We ran r²SCAN with HSE06 band edges on a W dopant on a Nb site in Nb3LiO8 (Cmcm) (site 8f at 0 0.13 0.56) (remark: further charges may be stable; Its formation energy is below zero at every Fermi level, so either the crystal takes up this defect in bulk, or a competing phase that would limit it isn't listed) and found that its number of unpaired electrons in the +1 charge state is 0.00 and its number of unpaired electrons in the 0 charge state is 1.

When interstitial H in tetragonal MoSrO4 (in the growth that favours it most) is calculated with r²SCAN with HSE06 band edges, the E_f(q = +1, E_F = E_VBM) is -1.92 eV, the E_f(q = 0, E_F = E_VBM) is 1.99 eV and the E_f(q = -1, E_F = E_VBM) is 6.59 eV.

When a Ba dopant on a Cs site in InRbCs2P2 (Ibam) (in the growth that favours it most) is calculated with r²SCAN+rVV10 with HSE06 band edges, the E_f(q = +1, E_F = E_VBM) is -0.20 eV and the E_f(q = 0, E_F = E_VBM) is 1.33 eV.

When an As interstitial in Ca8SrAs6 (R-3) (in the growth that favours it most) is calculated with r²SCAN+rVV10 with HSE06 band edges, the E_f(q = -3, E_F = E_VBM) is 6.06 eV.

We ran r²SCAN with HSE06 band edges on an O interstitial in Nb2O13Se4 (Pc) (in the growth that favours it most) (remark: further charges may be stable) and found that its E_f(q = 0, E_F = E_VBM) is 1.81 eV and its E_f(q = -2, E_F = E_VBM) is 6.12 eV.

We ran r²SCAN+rVV10 with HSE06 band edges on a Bi-site vacancy in Bi3AcS6 (P2_1/m) (site 2e at 0.06 0.25 0.16, in the growth that favours it most) (remark: further charges may be stable) and found that its E_f(q = +3, E_F = E_VBM) is 0.54 eV, its E_f(q = +1, E_F = E_VBM) is 1.09 eV, its E_f(q = 0, E_F = E_VBM) is 2.58 eV, its E_f(q = -1, E_F = E_VBM) is 3.22 eV and its E_f(q = -3, E_F = E_VBM) is 4.82 eV.

We ran r²SCAN+rVV10 on BiSiTe3(0001) (R-3) (terminated by 3 Te over Si) and found that its surface energy σ is 0.1 J m-2.

We ran r²SCAN+rVV10 with HSE06 band edges on interstitial H in alpha-V2O5 (Pmmn) (in the growth that favours it most) and found that its E_f(q = +1, E_F = E_VBM) is -2.26 eV and its E_f(q = 0, E_F = E_VBM) is 0.20 eV.

When antisite Cu on the Mg sublattice in AlMg2CuSe4 (I-42m) (in the growth that favours it most) is calculated with r²SCAN with HSE06 band edges (remark: further charges may be stable), the E_f(q = 0, E_F = E_VBM) is 0.30 eV and the E_f(q = -1, E_F = E_VBM) is 1.46 eV.

We ran r²SCAN on chalcopyrite GaCuSe2(110) (terminated by GaCuSe2 over GaCuSe2, from the bulk band edges) and found that its electron affinity (EA) is 4.5 eV. As measured, GaCuSe2 (I-42d) has an electron affinity of 4 eV.

When Na3As(10-11) (P6_3/mmc) (terminated by Na over 2 Na, from the bulk band edges) is calculated with HSE, the electron affinity (EA) is 2.1 eV.

We ran r²SCAN+rVV10 on AlInS3(010) (Cmc2_1) (terminated by S over S and Al, from the bulk band edges) and found that its electron affinity (EA) is 4.6 eV.

When an Al dopant on a Mg site in MgSe2O5 (Pbcn) is calculated with HSE, the (+/−) level relative to the valence band maximum is 3.08 eV and the (+/−) level's depth below the conduction band minimum is 1.31 eV.

We ran r²SCAN on Ga4RhNi3Y2(001) (P-4m2) (terminated by Y over Ni) and found that its vacuum work function is 2.7 eV.

We ran HSE on NbLaBa2O6(001) (C2/m) (terminated by a half-occupied layer of La over O, from the bulk band edges) and found that its VBM depth below vacuum is 3.8 eV.

When C16H12CdN10S2(001) (P-1) (terminated by H over CH, H, a half-occupied layer of C, a half-occupied layer of C, N, C and C) is calculated with r²SCAN+rVV10, the outward relaxation of surface H atoms relative to the slab center is -0.10 Å.